NbGeCSi(11-20) [No. 156], 7.3 Å film / r2SCAN meta-GGA (remark: doubtful) / DOS within ~0.2 eV of E<sub>F</sub>: 0.331 states/eV per atom
bcc Ta(001), 11.5 Å film / DFT (PBEsol) / surface energy: 2.83 J/m² [experimental value: Ta (bcc, Im-3m): mean surface energy 2.8 J/m²]
4H-SiC [P63mc] / DFT (PBEsol) / unit-cell parameter a: 3.080 Å / cell length c: 10.08 Å / theoretical density: 3.216 g cm⁻³ / ⟨d<sub>NN</sub>⟩: 1.886 Å / shortest distance between non-H atoms: 1.884 Å [experimental value: a = 3.081, c = 10.085 Å (4H), density 3.2 g/cm³ (4-layer polytype, ceramic, sintered, mixed 4H/6H, powder with 1.69 wt% O)]
galena (PbS) [Fm-3m] / HSE06 hybrid DFT / computed minimum vertical band gap: 0.941 eV [experimental value: smallest direct gap 0.41 eV (rocksalt, 300 K, direct)]
YInV2O8 [I-4], neutral V vacancy (site 2 of 2), 24-atom cell / r2SCAN meta-GGA (remark: doubtful) / largest single-site spin moment (m<sub>max</sub>): 0.901 μB
RhB(10-10) [No. 194], 5.8 Å film / r2SCAN meta-GGA (remark: doubtful) / DOS within ~0.2 eV of E<sub>F</sub>: 0.213 states/eV per atom
Ga<sub>3</sub>N<sub>2</sub>As(100) [No. 119], 5.3 Å film / DFT (PBE) / surface energy: 0.87 J/m²
Si<sub>5</sub>C<sub>3</sub>Ge<sub>2</sub> [No. 5], neutral antisite carbon on the germanium sublattice, 30-atom cell / HSE06@PBE / computed widest DOS gap near the Fermi level E<sub>F</sub>: 1.139 eV / computed E<sub>gap</sub> (HOMO-LUMO): 1.139 eV
HfSnS<sub>4</sub>(110) [No. 88], 8.8 Å film / PBE0@PBE / ionization potential: 6.92 eV
ZrTaB<sub>4</sub> [No. 191] / r2SCAN meta-GGA / DOS within ~0.4 eV of E<sub>F</sub>: 0.222 states/eV per atom
Zr<sub>4</sub>CoAu(100) [No. 97], 10.0 Å film / EAM (force field) / surface energy: 1.25 J/m²
ordered Hf<sub>0.25</sub>Zr<sub>0.25</sub>Ti<sub>0.5</sub>O<sub>2</sub> [No. 6] / DFT (PBEsol) / unit-cell parameter a: 6.131 Å / unit-cell edge length b: 3.851 Å / cell length c: 9.337 Å
CsRbIn<sub>2</sub>Br<sub>3</sub>F<sub>3</sub> [No. 160] / DFT-LDA / hole effective mass (harmonic mean over directions): 1.253 m_0
Sc2InGa2N5 [Imm2] / DFT (PBEsol) / ⟨ε<sub>∞</sub>⟩: 9.363 / polarization-averaged long-wavelength refractive index: 3.060
ordered Al<sub>0.5</sub>In<sub>0.5</sub>P<sub>0.5</sub>As<sub>0.25</sub>Sb<sub>0.25</sub> [No. 25] / PBE0 (remark: doubtful: it includes the strain energy of another functional's geometry) / mixing energy relative to In<sub>4</sub>P<sub>2</sub>AsSb and Al<sub>4</sub>P<sub>2</sub>AsSb in the Pmm2 structure: 10.29 meV atom⁻¹
KMgSb [No. 186] / DFT (PBE) / computed widest DOS gap near the Fermi level E<sub>F</sub>: 0.691 eV / computed E<sub>gap</sub> (HOMO-LUMO): 0.691 eV